initially bare CoSi2(111), ending in a Si-Co-Si trilayer, after adsorbing 16.4 N per nm², 1.10 nm² cell by r²SCAN+rVV10 (remark: a rebuilt layer, which a real surface needn't reach; from a provisional projection; r2SCAN+rVV10's magnetism here may be an artefact) → ⟨ICOHP⟩ of intact Si–Co back bonds, before modification, surface Si sites taking up 3 added N -2.44 eV, bond-averaged ICOHP for intact back bonds from surface Si with 3 added N to neighboring Co, after modification -2.89 eV